According to MACE-MPA-0 (machine-learned potential), CaMgLa2 (P4mm) has an atomic volume of 34.9 Å^3/atom.

At the PBEsol level, Cs2CeI6 (Fm-3m) shows an atomic volume of 45.0 Å^3/atom.

At the PET-OMat-S (machine-learned potential) level, Cd5SSe4 (Cm) shows an atomic volume of 29.1 Å^3/atom.

According to r2SCAN, Cs2KHSe2O8 (C2/m) has an atomic volume of 18.3 Å^3/atom.